DFT results

Pt3MoSe2Te6 (space group P3m1) by r2SCAN+rVV10 => volume per atom 24.7 Å^3/atom
YCo4Ga (space group F-43m), -3% uniaxial strain along [001] by PBEsol => volume per atom 13.2 Å^3/atom